First-principles data

We ran optB88-vdW on intermetallic Pd3Au (I4/mmm, tetragonal) and found that its energy relative to the Pm-3m structure is 1.81 meV/atom. When the potassium tantalum oxide KTaO3 (Cmmm, orthorhombic) is calculated with PBEsol, the energy relative to the Pm-3m structure is 40.15 meV/atom. When Mg3ZnO4 (P4/mmm) is calculated with PET-OMat-S (machine-learned potential), the energy relative to the Pm-3m structure is 2.47 meV/atom. We ran HSEsol on intermetallic VZn3 (P63/mmc, hexagonal) (remark: doubtful: it includes the strain energy of another functional's geometry) and found that its energy relative to the Pm-3m structure is 4.29 meV/atom. When intermetallic PtPd3 (I4/mmm, tetragonal) is calculated with HSE06 (remark: doubtful: it includes the strain energy of another functional's geometry), the energy relative to the Pm-3m structure is 10.30 meV/atom.